First-principles data

| Compound | Functional | Remark | Result |
|---|---|---|---|
| P6̄m2 NbN(101̄0) grown on Fm3̄m Cu(111), lattice match 4 | r²SCAN+rVV10 | - | work of separation 2.30 J/m²; minimum atom–atom distance between film and substrate 1.97 Å; V_CPD 0.477 eV |
| F-43m YNiSb(110) on Fm-3m CsH(110), fit 2 | r²SCAN+rVV10 | - | work of separation 1.34 J/m²; minimum atom–atom distance between film and substrate 1.61 Å; interfacial dipole energy 3.21 eV |
| Al₃Sc(111) bonded to LaScO₃(100) | r²SCAN+rVV10 | this method failed a lab check: a work of adhesion's change between two substrates | work of separation 1.28 J/m²; W_adh (upper limit 2 × metal surface energy) 1.28 J/m²; equilibrium contact angle 98.4 deg |
| P42/mnm TaO2(100) on Pnna BiNbO4(010) | r²SCAN+rVV10 | this method failed a lab check: work of separation | work of separation 0.828 J/m² |
| I4/mmm TaNi2(110) on Fm-3m Au(111), fit 2 | r²SCAN+rVV10 | - | work of separation 3.33 J/m²; minimum atom–atom distance between film and substrate 2.61 Å; V_CPD -0.266 eV |
| Fm3̄m Au(111) grown on Im3̄m W(111) | r²SCAN+rVV10 | - | work of separation 3.59 J/m²; minimum atom–atom distance between film and substrate 2.71 Å; V_CPD 0.984 eV |
| R-3 ZnPdF6(0001) on P63/mmc WSe2(0001) | r²SCAN+rVV10 | - | work of separation 0.482 J/m²; minimum atom–atom distance between film and substrate 2.92 Å; interfacial dipole energy 2.99 eV |
| R3̄c Al₂O₃(0001) grown on R3̄m Sb₂Te₃(0001) | r²SCAN+rVV10 | - | work of separation 0.370 J/m²; minimum atom–atom distance between film and substrate 2.95 Å; interfacial dipole energy 0.789 eV |
| F-43m AlP(110) on Fm-3m LiH(100), fit 2 | r²SCAN+rVV10 | - | work of separation 0.638 J/m²; minimum atom–atom distance between film and substrate 1.67 Å; interfacial dipole energy 1.77 eV |
| Pa3̄ MgTe₂(110) grown on I4̄2d CuGaSe₂(110) | r²SCAN+rVV10 | - | work of separation 0.459 J/m²; minimum atom–atom distance between film and substrate 2.60 Å; interfacial dipole energy -0.234 eV |
| Fd3̄m YNi₂(110) grown on Pm3̄m SrTl(110) | r²SCAN+rVV10 | - | work of separation 2.13 J/m²; minimum atom–atom distance between film and substrate 2.51 Å; V_CPD 0.878 eV |
| P6₃/mmc Nb₂AlC(0001) grown on P6₃mc ZnO(101̄0) | r²SCAN+rVV10 | this method failed a lab check: work of separation | work of separation 3.21 J/m² |
| I41/a BaWO4(001) on Pm-3m SrMnO3(100) | r²SCAN+rVV10 | - | work of separation 1.42 J/m²; minimum atom–atom distance between film and substrate 2.02 Å; interfacial dipole energy -0.974 eV |
| Pm3̄m TlCl(100) grown on Fm3̄m NdN(100) | r²SCAN+rVV10 | - | work of separation 0.344 J/m²; minimum atom–atom distance between film and substrate 3.06 Å; interfacial dipole energy 0.284 eV |
| W(110) bonded to Ti₂N(101) | r²SCAN+rVV10 | - | work of separation 3.78 J/m²; W_adh (upper limit 2 × metal surface energy) 3.78 J/m²; equilibrium contact angle 91.9 deg; interfacial distance 2.08 Å |
| I4/mcm Ni₂B(110) grown on Fm3̄m PbS(100), lattice match 2 | r²SCAN+rVV10 | this method failed a lab check: work of separation | work of separation 2.02 J/m² |
| Pnma CaZrO₃(010) grown on Pm3̄m CsPbCl₃(100) | r²SCAN+rVV10 | - | work of separation 1.07 J/m²; minimum atom–atom distance between film and substrate 2.39 Å; interfacial dipole energy -0.521 eV |
| Fm3̄m Ni(110) grown on I4̄2m Cu₂CdSiTe₄(110) | r²SCAN+rVV10 | this method failed a lab check: work of separation | work of separation 2.52 J/m² |
| R-3m SrSn2As2(0001) on P6/mmm YCu5(0001) | r²SCAN+rVV10 | - | work of separation 1.44 J/m²; minimum atom–atom distance between film and substrate 2.59 Å; V_CPD -0.750 eV |
| R3̄ ZnPdF₆(011̄2) grown on R3̄c IrF₃(011̄2) | r²SCAN+rVV10 | - | work of separation 1.89 J/m²; minimum atom–atom distance between film and substrate 1.97 Å; interfacial dipole energy 0.338 eV |
| Fm3̄m PbTe(100) grown on F4̄3m BAs(110) | r²SCAN+rVV10 | - | work of separation 0.539 J/m²; minimum atom–atom distance between film and substrate 2.29 Å; interfacial dipole energy -1.01 eV |
| P6₃/mmc Mo₂GaC(0001) grown on P3̄m1 HfTe₂(0001) | r²SCAN+rVV10 | - | work of separation 1.70 J/m²; minimum atom–atom distance between film and substrate 2.69 Å; V_CPD -0.0454 eV |
| Fm3̄m Au(111) grown on C2/m Ta₂Te₃(201̄) | r²SCAN+rVV10 | - | work of separation 0.812 J/m²; minimum atom–atom distance between film and substrate 2.80 Å; V_CPD 0.469 eV |
| Fm3̄m TiN(100) grown on Pm3̄m RbAu(110) | r²SCAN+rVV10 | this method failed a lab check: work of separation | work of separation 0.620 J/m² |
| Fm-3m TaC(100) on P63/mmc ZrNi3(10-10) | r²SCAN+rVV10 | - | work of separation 3.22 J/m²; minimum atom–atom distance between film and substrate 1.90 Å; V_CPD -1.29 eV |
| Ti(0001) on La2O3(0001) (A-type sesquioxide structure) | r²SCAN+rVV10 | this method failed a lab check: a work of adhesion's change between two substrates | work of separation 2.14 J/m²; W_adh (upper limit 2 × metal surface energy) 2.14 J/m²; equilibrium contact angle 96.4 deg |
| Pca2₁ HfO₂(110) grown on P3̄m1 Ba₃MgNb₂O₉(112̄0) | r²SCAN+rVV10 | - | work of separation 1.83 J/m²; minimum atom–atom distance between film and substrate 1.98 Å; interfacial dipole energy -0.476 eV |
| bilayer CrSBr | r²SCAN+rVV10 | - | work of separation 0.236 J/m²; interlayer sliding stiffness 22.9 GPa/nm; vertical distance between the layers' facing surface atoms 2.41 Å |
| R3̄m KTbS₂(0001) grown on P3̄m1 HfS₂(0001), lattice match 2 | r²SCAN+rVV10 | - | work of separation 0.291 J/m²; minimum atom–atom distance between film and substrate 3.07 Å; interfacial dipole energy -2.75 eV |
| bilayer SiP | r²SCAN+rVV10 | - | work of separation 0.253 J/m²; interlayer sliding stiffness 17.8 GPa/nm; vertical distance between the layers' facing surface atoms 2.27 Å |
| Fm3̄m Au(111) grown on P6₃/mmc Ru₂B₃(101̄1) | r²SCAN+rVV10 | - | work of separation 3.16 J/m²; minimum atom–atom distance between film and substrate 2.15 Å; V_CPD -0.246 eV |
| Fd3̄m YRh₂(111) grown on P6₃/mmc SrAgP(0001), lattice match 2 | r²SCAN+rVV10 | this method failed a lab check: work of separation | work of separation 2.49 J/m² |